Calculated properties

Task: estimate the HSE06 result for K3Ba6SbP2O3 (C2/m).
Answer: mean distance between the phosphorus site and the 12 closest atoms 3.708 Å